DFT results

O-precovered Mo(110) (θ = 0.5 ML, threefold hollows, 2×1 structure), reaction Hf(NMe2)4 → HfC6H18N3* + C2H6N* (Hf(NMe2)4 = tetrakis(dimethylamido)hafnium) at a full inhibitor layer of butanethiol (bound by BuSH → C4H9S* + ½ H2; 5.0 per nm²), 1.82 nm² cell | rev-vdW-DF2//r2SCAN+rVV10 (remark: not checked against measurements; from a constrained structure, not a true saddle; the inhibitors move aside, over an unknown barrier) | transition-state energy (relative to the separated reactants) 5.75 eV | activation barrier (from the adsorbed state) 6.36 eV
bare copper(110), reaction MoCl5 → MoCl4* + Cl* at a full inhibitor layer of aniline (bound by aniline → C6H6N* + ½ H2; 3.7 per nm²), less one molecule per cell,, 1.08 nm² cell | r2SCAN+rVV10 (remark: not checked against measurements; other bonds change too; the inhibitors move aside, over an unknown barrier) | transition-state energy (relative to the separated reactants) -3.71 eV | activation barrier (from the adsorbed state) 0.17 eV | shift of the transition-state energy by the inhibitor (inhibited less uninhibited surface, each at its best site) 1.21 eV | reaction energy (from the separated reactants to the adsorbed products) -3.96 eV